DFT results

Within DFT-r2SCAN, a neutral phosphorus vacancy (V_P) (site 1 of 2) in trigonal Ga₅AlP₂As₄ (space group P3m1) (36-atom cell, from the pure elements) is found to have an E_f of 3.87 eV.